SnScZr5Mg (space group Amm2) | DFT (LDA) | density of states within about 0.4 eV of the Fermi energy: 0.988 states/eV per atom | mixing enthalpy with respect to P-6m2 MgZr6Sn and P-6m2 MgSc6Sn: 9.900 meV/atom
Ba8Pt3Pd2 (space group C2/m) | DFT-PBEsol | formation enthalpy: -0.53 eV atom⁻¹
trigonal K2GeF6 | SevenNet-0 (machine-learned potential) | bulk elastic modulus: 26 GPa
Ga2AlTe3 (space group C2/m) | r2SCAN+D3(BJ) | formation enthalpy: -0.43 eV atom⁻¹